Computed values

r2SCAN meta-GGA predicts that cubic Co4RhPd [F-43m, no. 216] has an atomic volume of 12.2 A^3/atom.